Calculated properties

At the HSE06@PBE level, a two-dimensional crystal of MoTe4Br (uniaxially strained in-plane by +2%, normal to a shortest lattice vector, remaining dimensions unchanged) shows a calculated electronic band gap of 1.51 eV.
According to PBE+D3(BJ), MoReS4 (Pm, No. 6) ((001)-plane biaxial strain: +2%) has a calculated electronic band gap of 0.00 eV.
According to DFT (PBE), In2PSb (P3m1) (P3m1 order with 12% unlike pairs) has a calculated electronic band gap of 0.00 eV.
According to DFT (PBEsol), Cs2LiCoF6 (R-3m, No. 166) has a calculated electronic band gap of 0.00 eV.
At the DFT (PBEsol) level, NbWMo (P3m1, No. 156) (external pressure of 4 GPa) shows a calculated electronic band gap of 0.00 eV.
According to PBE0@PBE, HfPtS2Se2 (P3m1) has a calculated electronic band gap of 1.83 eV.
At the GW (G0W0 from LDA) level, zincite (ZnO) shows a calculated electronic band gap of 2.40 eV. Experiment gives it a band gap of 3.3 eV (298 K).
At the PBE+D3 level, Bi2Te (P-3m1, No. 164) shows a calculated electronic band gap of 0.00 eV.